{"formula": "La4SnSbO", "sg": "Cmcm", "xc": "r2SCAN+rVV10", "electronic density of states at the Fermi level N(EF) [per eV per atom]": 0.57}
{"formula": "BaAg₂HfSe₄", "sg": "I222", "xc": "r2SCAN+rVV10", "conduction-band density-of-states effective mass [m₀]": 0.94, "effective density of states for electrons at T = 300 K [cm⁻³]": 2.3e+19, "splitting between the lowest and second-lowest conduction bands [eV]": 0.39, "mh* [m₀]": 0.36, "valence-band density-of-states effective mass [m₀]": 0.36, "hole effective density of states (Nv) at 300 K [cm⁻³]": 5.3e+18}
{"formula": "NdOs₄P₁₂", "sg": "Im3̄", "xc": "r2SCAN", "orbital-resolved DOS at EF for Nd 5d (eV⁻¹ per Nd atom)": 0.084, "orbital-resolved DOS at EF for Os 5d (eV⁻¹ per Os atom)": 0.32, "orbital-resolved DOS at EF for P 3p (eV⁻¹ per P atom)": 0.24}
{"formula": "BaRhIrGa₂", "sg": "I4̄m2", "xc": "r2SCAN", "Drude plasma frequency [eV]": 2.37, "rms electron group velocity at EF [×10⁵ m/s]": 4.34, "ρ0λ product [×10⁻¹⁶ Ω m²]": 43.1, "smallest principal plasma frequency [eV]": 2.16, "maximum Drude plasma frequency [eV]": 2.47, "ρ0λ along the best axis [×10⁻¹⁶ Ω m²]": 41.5}
{"formula": "Cs₂AgHCl₆", "sg": "P4₂/mnm", "xc": "r2SCAN+rVV10", "H–Cl nearest-neighbor distance [angstrom]": 1.58, "Ag–Cl nearest-neighbor distance [angstrom]": 2.29, "Cs–Cl nearest-neighbor distance [angstrom]": 3.63}
{"formula": "Ag₂Zn₂Cl₇", "sg": "C2/m", "xc": "r2SCAN+rVV10", "electron effective mass along b [m₀]": 0.93, "me* (11° from a*) [m₀]": 4.7, "conduction-band effective mass at 11° from the c axis [m₀]": 16}
{"formula": "RbGe₃P₃", "sg": "Pmc2₁", "xc": "r2SCAN+rVV10", "occupied P 3p band center relative to the valence band maximum [eV]": -2.83}
{"formula": "SrCu₂In₂", "sg": "C2/m", "xc": "r2SCAN", "number of electrons in occupied 3d states per Cu atom": 9.8, "DOS-weighted average of E − EF over occupied Cu 3d states [eV]": -3.12, "number of electrons in occupied 5s states per In atom": 1.4, "DOS-weighted average of E − EF over occupied In 5s states [eV]": -5.46, "number of electrons in occupied 5p states per In atom": 2.6, "DOS-weighted average of E − EF over occupied In 5p states [eV]": -2.43}
{"formula": "RuRhIn2", "sg": "P4/mmm", "xc": "r2SCAN", "Drude plasma frequency [eV]": 4.94, "rms electron group velocity at EF [×10⁵ m/s]": 6.37, "ρ0λ product [×10⁻¹⁶ Ω m²]": 13.9, "smallest principal plasma frequency [eV]": 4.77, "maximum Drude plasma frequency [eV]": 5.02, "ρ0λ along the best axis [×10⁻¹⁶ Ω m²]": 13.7}
{"formula": "low-temperature phase MnBi", "sg": "P63/mmc", "xc": "r2SCAN", "ratio of absorption cross-section to particle volume for a small sphere suspended in water at wavelengths of 400 to 700 nm [μm²/μm³]": 19, "ratio of absorption cross-section to particle volume for a small sphere suspended in water at wavelengths of 700 to 1350 nm [μm²/μm³]": 7.6}
{"formula": "ordered In₂.₅Ga₀.₅F₄", "sg": "I4̄", "xc": "r2SCAN", "calculated min. direct gap [eV]": 2.68}
{"formula": "C₁₆H₁₆N₂O₃S", "sg": "P1̄", "xc": "r2SCAN+rVV10", "me* (8° from a*) [m₀]": 14, "electron effective mass along a direction 12° from [011̄] [m₀]": 16}